Computed values

gas-phase dissociative ionization e⁻ + AlH2(OEt) → AlH(OEt) + H⁺ + 2 e⁻ by CCSD(T)//ωB97X-D3(BJ) (remark: not checked against measurements) -> thermodynamic threshold (T = 0 K) 17.21 eV
SiO₂-covered 4H-SiC(11̄00), O atom (bonded to 2 Si at 1.65 Å with an angle of 116°; 3.9 Å from the defect's centre; 4.2 Å into the amorphous SiO2 from the interface) at a Si dangling bond (backed by three C) with added F (charge 0; 0.5 Å into the amorphous SiO2 from the interface) in a stack by r2SCAN ΔSCF on HSE06 geometries (remark: atoms' shifts narrowly missed their lab check; one small model of the interface) -> O 1s CLS vs. the same atom with the defect absent -0.08 eV
NiAl in Pm3̄m, No. 221, substitutional Zr on the Al site (Zr_Al) by r2SCAN (remark: not checked against measurements) -> heat of solution of zirconium (references: bulk Zr and bulk Al) 1.22 eV
the reaction RuHF4* → RuF4* + H* on Ru(0001) by harmonic transition-state theory on RPBE//rev-vdW-DF2 (remark: further bonds break past the saddle) -> log₁₀ of the forward rate constant k_f (s⁻¹) at 200 °C 12.0, log₁₀ of the forward rate constant k_f (s⁻¹) at 300 °C 12.2, log₁₀ of the forward rate constant k_f (s⁻¹) at 400 °C 12.4, common logarithm of the rate constant of the back reaction in s⁻¹ per site, at 300 °C and unit coverages 9.9
reaction Ti(N(CH3)2)4* → Ti(N(CH3)2)3* + N(CH3)2* on Si-terminated C54-TiSi2(111) precovered with 17.6 Ti per nm², cell cross-section 1.82 nm^2 by RPBE//rev-vdW-DF2 (remark: the program warned about an electronic state; the barrier may be too high, as the path starts above the reactants' lowest state) -> E_a from the adsorbed reactant 0.72 eV
F_O defect in a-In-Ga-O (In/Ga = 1/2), fourfold oxygen site, bonds before substitution 1.90, 1.90 and 1.97 Å to Ga and 2.54 Å to In, ε_F at the CBM, ½F₂ and ½O₂ as references by DD-PBE0 (remark: a learned potential made the glass; not checked against measurements; one site in one model) -> ΔE_f (charge +1) 0.49 eV
O3≡Si• dangling bond near the SiO₂/Si₀.₇₅Ge₀.₂₅(001) interface, with the Si₀.₇₅Ge₀.₂₅ pseudomorphically strained to Si, 3.6 Å into the amorphous SiO2 from interface 2, total charge 0, reaction: Si• + HCl → Si-Cl + H by r2SCAN (remark: one path at one site in one model; the released atom ends up bonded, not free; an end point may not be fully relaxed; the path dips below its start; not checked against measurements) -> energy of reaction (final minus initial state) -1.35 eV
MoSi2 in I4/mmm, free-standing 0.78 nm thick (001) film, 6 atomic layers, both faces Si-terminated and cut 1.29 Å above the next Mo layer, with 9.7 H atoms/nm² adsorbed in an ordered layer on the top face, 300 K, current along [110] by RPBE on rescaled r2SCAN geometries (remark: not checked against measurements) -> ballistic conductance per unit width for a Fermi level shift of -0.2 eV 4.57 G₀/nm, ballistic conductance per unit width for a Fermi level shift of -0.1 eV 4.88 G₀/nm, ballistic conductance per unit width for a Fermi level shift of +0.1 eV 6.83 G₀/nm, ballistic conductance per unit width for a Fermi level shift of +0.2 eV 5.60 G₀/nm